DFT results

scalar-relativistic MP2 run on an isolated pair of neutral Ne and Ta atoms, lowest electronic state found, classical scattering by the repulsive part of the potential, by centre-of-mass energy (remark: not checked against measurements) finished: momentum-transfer cross section (at 100 eV) = 3.25 Å², momentum-transfer cross section (at 300 eV) = 1.93 Å², momentum-transfer cross section (at 1000 eV) = 1.02 Å², momentum-transfer cross section (at 3000 eV) = 0.508 Å²